DFT results

Task: estimate the DFT-r2SCAN result for Gd8Rh5C12 (C2/m).
Answer: closest C–C contact distance 1.29 Å, minimum rhodium–carbon bond distance d_min 1.96 Å and minimum gadolinium–carbon bond distance d_min 2.38 Å

Q: What does DFT-r2SCAN give for Pd4MgLa2P3 (P-4m2, no. 115)?
A: The minimum palladium–phosphorus bond distance d_min is 2.39 Å, the minimum magnesium–palladium bond distance d_min is 2.57 Å and the minimum lanthanum–phosphorus bond distance d_min is 3.13 Å.

Task: estimate the r2SCAN+U result for CsTiS2O8 (P-1, no. 2).
Answer: minimum sulfur–oxygen bond distance d_min 1.45 Å, minimum titanium–oxygen bond distance d_min 2.01 Å and minimum cesium–oxygen bond distance d_min 3.12 Å

Task: estimate the r2SCAN+rVV10 result for Ba4GeP4 (P-43n, no. 218).
Answer: minimum germanium–phosphorus bond distance d_min 2.37 Å, minimum barium–germanium bond distance d_min 3.28 Å and minimum barium–phosphorus bond distance d_min 3.28 Å

Q: What does DFT-r2SCAN give for LaCuMgSe3 (P21/m)?
A: The minimum copper–selenium bond distance d_min is 2.46 Å, the minimum magnesium–selenium bond distance d_min is 2.67 Å and the minimum lanthanum–selenium bond distance d_min is 3.02 Å.

Q: What does DFT-r2SCAN give for Sc8As3PTe4 (R-3m, no. 166)?
A: The minimum scandium–phosphorus bond distance d_min is 2.65 Å, the minimum scandium–arsenic bond distance d_min is 2.70 Å and the minimum scandium–tellurium bond distance d_min is 2.98 Å.

Q: What does r2SCAN+rVV10 give for CsCuTiSe3 (P21/m)?
A: The minimum copper–selenium bond distance d_min is 2.39 Å, the minimum titanium–selenium bond distance d_min is 2.49 Å and the minimum cesium–selenium bond distance d_min is 3.51 Å.

Q: What does DFT-r2SCAN give for TmErO2S (P3m1, no. 156)?
A: The minimum thulium–oxygen bond distance d_min is 2.22 Å, the minimum erbium–oxygen bond distance d_min is 2.23 Å and the minimum thulium–sulfur bond distance d_min is 2.83 Å.

Task: estimate the r2SCAN+rVV10 result for UAg5Cl12 (P-1, no. 2).
Answer: minimum silver–chlorine bond distance d_min 2.52 Å and minimum uranium–chlorine bond distance d_min 2.52 Å

Q: What does DFT-r2SCAN give for Ti3Pt2Zn2 (Cmmm)?
A: The closest Zn–Zn contact distance is 2.39 Å, the minimum platinum–zinc bond distance d_min is 2.59 Å and the closest Ti–Ti contact distance is 2.73 Å.

Task: estimate the DFT-r2SCAN result for SnAu6Ba2Sb (C2/m, no. 12).
Answer: minimum gold–tin bond distance d_min 2.73 Å, minimum gold–antimony bond distance d_min 2.81 Å and minimum barium–gold bond distance d_min 3.38 Å

Task: estimate the DFT-r2SCAN result for CePbOS2 (P4/nmm, no. 129).
Answer: minimum cerium–oxygen bond distance d_min 2.34 Å and minimum lead–sulfur bond distance d_min 2.74 Å